First-principles data

formula & system & functional & remark & N↑ − N↓ summed over all F atoms [electrons] & N↑ − N↓ summed over all O atoms [electrons] & N↑ − N↓ summed over all Si atoms [electrons] & N↑ − N↓ summed over all Zr atoms [electrons] \\
\hline
zircon (ZrSiO4) & F_O-F_O complex, q = +1, S = 1/2, approximately C2 symmetry & DFT-HSE06 & this charge is never the stable one & 0.08 & 0.15 & 0.01 & 0.76 \\